NiPt (I41/amd) / DFT-PBEsol / electron-phonon coupling strength in the minority spin channel: 0.33 / electron–phonon transport coupling constant λtr for minority-spin carriers: 0.36
YRh2 (Fd-3m, no. 227) / DFT-r2SCAN / electron-phonon coupling strength: 0.29 / percentage of the electron-phonon coupling constant λ from the three lowest branches: 23 % / Tc: 0.00 K / superconducting critical temperature Tc (anisotropic calculation): 0.00 K / γ (with electron-phonon mass enhancement): 4.3 mJ/(K² mol of formula units) / N_↑(EF) + N_↓(EF): 0.47 per eV per atom
TiOsP (P-62m) / PBEsol + spin-orbit coupling / electron-phonon coupling strength: 1.21 / percentage of the electron-phonon coupling constant λ from the three lowest branches: 50 % / Tc: 12 K / superconducting critical temperature Tc (anisotropic calculation): 13 K / critical temperature Tc estimated with McMillan's equation: 12 K / Tc (Allen-Dynes): 13 K; vs measured: superconducting temperature 1.2 K (C22 (Fe2P type))